Computed values

1. Mg12RhCu6 in Im-3: r²SCAN ħω_p 5.23 eV, root mean square (RMS) electron velocity on the Fermi surface 8.44 ×10⁵ m/s, figure of merit ρ0λ 15.8 ×10⁻¹⁶ Ω m²
2. Ba3S2Se in P-3m1, #164: r2SCAN+rVV10 average net Bader charge per Ba atom 1.45 e, average net Bader charge per Se atom -1.43 e, average net Bader charge per S atom -1.47 e
3. Ba3GaSr in P42/mnm, #136: r²SCAN occupation n_5p per Ba atom 6.0, centroid of the occupied Ba 5p PDOS (EF = 0) -14.56 eV, occupation n_4s per Ga atom 1.6, centroid of the occupied Ga 4s PDOS (EF = 0) -5.56 eV, occupation n_4p per Ga atom 3.2, centroid of the occupied Ga 4p PDOS (EF = 0) -1.06 eV
4. AlBCaO4 in Ccc2, #37: r²SCAN calculated derivative of the smallest direct gap with respect to ln V -5.27 eV, bulk modulus 93.5 GPa
5. leonardsenite (MgAlF5·2H2O): r²SCAN magnitude of the Al quadrupole coupling constant 4.88 MHz, Al NQR frequency ν_NQR (highest line) 1.46 MHz, EFG Vzz (O) -15.9 ×10²¹ V/m², EFG asymmetry parameter η at the O site 0.65, magnitude of the O quadrupole coupling constant 9.82 MHz, O NQR frequency ν_NQR (highest line) 2.75 MHz
6. CaI6Li2Mn in R3, #146: r2SCAN+U+rVV10 magnitude of the Mn spin magnetic moment with spin-orbit coupling 4.63 μ_B
7. In5Pb3 in P4/mmm, #123: r²SCAN N(EF) with SOC 0.53 per eV per atom
8. Ca2InS4 in P-1, #2: r²SCAN average net Bader charge per Ca atom 1.53 e, average net Bader charge per In atom 1.36 e, average net Bader charge per S atom -1.11 e
9. CsK2O4Tc in I-42m, #121: r²SCAN nearest-neighbour Tc–O distance 1.83 Å, nearest-neighbour K–O distance 2.62 Å, nearest-neighbour Cs–O distance 3.25 Å
10. As2GeSc4Se in P2/m, #10: r²SCAN stiffness matrix element C46 16.3 GPa
11. MnPd12Sb3 in P4/mmm, #123: r²SCAN occupation n_3d per Mn atom 5.4, centroid of the occupied Mn 3d PDOS (EF = 0) -3.18 eV, occupation n_4d per Pd atom 9.4, centroid of the occupied Pd 4d PDOS (EF = 0) -3.03 eV, occupation n_5s per Sb atom 1.6, centroid of the occupied Sb 5s PDOS (EF = 0) -10.09 eV
12. LiScP2S6 in P-31c: r2SCAN+rVV10 energy offset between the first and second valence bands 0.10 eV
13. Ga2Rh2Zn3 in C2/m, #12: r²SCAN spectral position of the reflectivity minimum 660 nm, reflectance at the dip minimum 45 %
14. C2Sb3Sc7 in Cmmm, #65: r²SCAN Sc-3d N(EF) per eV per Sc atom 0.62, C-2p N(EF) per eV per C atom 0.082, Sb-5s N(EF) per eV per Sb atom 0.017, Sb-5p N(EF) per eV per Sb atom 0.10
15. FSe2SnSr in P4/nmm, #129: r²SCAN real dielectric function ε1(633 nm) 2.7, optical dielectric constant (imaginary part, 633 nm) 2.2
16. AuCaIn in P-6m2, #187: r²SCAN Ca-3d N(EF) per eV per Ca atom 0.33, Au-5d N(EF) per eV per Au atom 0.070, In-5s N(EF) per eV per In atom 0.049, In-5p N(EF) per eV per In atom 0.67